Calculated properties

We ran r2SCAN meta-GGA on an In atom (bonded to 6 O; 3.44 Å from the defect) at an O vacancy (charge 0; the missing O was bonded to 1 In and 2 Ga; nearest metals Ga at 1.6 Å, Ga at 1.6 Å, In at 2.7 Å, Ga at 3.2 Å and Zn at 3.3 Å) in amorphous oxide with a metal composition of In:Ga:Zn = 2:1:2 (remark: not checked against measurements; a learned potential made the glass; with the core hole its sign may differ) and found that its ΔE$_B$(In 1s, initial state) with respect to the pristine-film In average is -0.08 eV and its initial-state In 1s core-level binding energy shift relative to the same atom in the defect-free structure is -0.10 eV.

We ran harmonic transition-state theory on rev-vdW-DF2 on the reaction CH2CC* → CHCC* + H* on Ni-terminated δ-Ni2Si(100) (axes b < a < c) (remark: this method missed its lab check on barriers) and found that its log10 of the forward rate coefficient in s⁻¹ at 200 °C is 4.6, its log10 of the forward rate coefficient in s⁻¹ at 300 °C is 6.2, its log10 of the forward rate coefficient in s⁻¹ at 400 °C is 7.2 and its log10 of the reverse reaction rate per site in s⁻¹ at unit coverages and 300 °C is 8.3.